Computed values

When CaMg7Si8O24 (space group P1) is calculated with r²SCAN, the nearest-neighbour bond length d(Si–O) is 1.58 Å, the nearest-neighbour bond length d(Mg–O) is 2.01 Å and the nearest-neighbour bond length d(Ca–O) is 2.22 Å. We ran r²SCAN+rVV10 on MnSn2S3 (space group Pnma) and found that its m*_DOS (electrons) is 0.47 m_e, its NC (300 K) is 8.2e+18 per cm³, its energy offset of the next same-spin conduction band is 0.00 eV, its effective mass (holes) is 0.31 m_e, its density of states effective mass of holes is 0.47 m_e and its NV (300 K) is 8.1e+18 per cm³. We ran r²SCAN on lanthanum nickel copper silicide (La2Ni3CuSi4) (space group P-4m2, No. 115) and found that its number of electrons in occupied 5d states per La atom is 2.4, its occupied La 5d band center relative to the Fermi level is -2.83 eV, its number of electrons in occupied 4f states per La atom is 0.2, its occupied La 4f band center relative to the Fermi level is -1.96 eV, its number of electrons in occupied 3d states per Ni atom is 8.8 and its occupied Ni 3d band center relative to the Fermi level is -2.14 eV. We ran r²SCAN+U on barium cerium niobate (space group I4/m, No. 87) and found that its heat of formation is -3.40 eV atom⁻¹. When iron iridium oxide (FeIrO4) (space group I41md, No. 109) is calculated with HSE06, the calculated smallest direct gap is 1.35 eV. When PuTcB2 (space group Pnma) is calculated with r²SCAN, the heat of formation is -0.48 eV atom⁻¹. When Ti4Rh3 intermetallic (space group R-3, No. 148) is calculated with r²SCAN, the reflectance at 450 nm is 43 %, the reflectance at 550 nm is 54 %, the reflectance at 633 nm is 62 % and the reflectance at 650 nm is 63 %. When francium cerium copper chloride (Fr2CeCuCl6) (space group Fm-3m, No. 225) is calculated with r²SCAN+U, the magnetisation μ0M is 0.039 T. We ran r²SCAN+rVV10 on Y3PTe2 (space group C2/m) and found that its compression modulus is 73 GPa. We ran r²SCAN+rVV10 shifted to the HSE06 gap on calcium zinc phosphide (Ca3ZnP) (space group Pnma, No. 62) and found that its calculated excess of the optical onset over the energy gap is 0.08 eV, its photon energy at which the direct absorption coefficient reaches 10 μm⁻¹ is 0.48 eV, its direct optical absorption coefficient α at λ = 589 nm is 32 per μm and its η_max of an ideal 0.5 μm thick solar cell (direct transitions only) is 2.1 %. When CuPdF4 (space group P21/c) is calculated with r²SCAN, the electron effective mass me* at 7° to [10−1] is 3.0 m_e, the effective electron mass in the b direction is 3.0 m_e and the electron effective mass me* at 8° to [101] is 3.3 m_e. We ran r²SCAN on Y4NiAg intermetallic (space group F-43m, No. 216) and found that its nearest-neighbour bond length d(Y–Ni) is 2.78 Å, its minimum Ag–Ag interatomic distance is 3.06 Å and its nearest-neighbour bond length d(Y–Ag) is 3.21 Å. We ran r²SCAN on Y2Au3ZnAl4 intermetallic (space group P-4m2, No. 115) and found that its λ at the reflectance dip is 410 nm and its dip reflectivity R_dip is 41 %. When K2NpSbSe4 (space group P2/m, No. 10) is calculated with r²SCAN+rVV10, the antimony electric field gradient (Vzz) is -3.16 ×10²¹ V/m², the Sb quadrupolar asymmetry parameter ηQ is 0.79, the magnitude of the Sb quadrupole coupling constant is 41.4 MHz and the maximum antimony nuclear quadrupole resonance (NQR) frequency is 11.3 MHz. We ran r²SCAN on CaAgZnGa2 (space group I-4m2) and found that its spectral width of the hyperbolic regime is 0.00 eV and its average imaginary part of the interband relative permittivity (800–2500 nm) is 18. We ran r²SCAN on magnesium iridium tantalum oxide (MgIrTaO6) (space group P42nm, No. 102) and found that its energy separation to the next valence band of the same spin is 0.00 eV.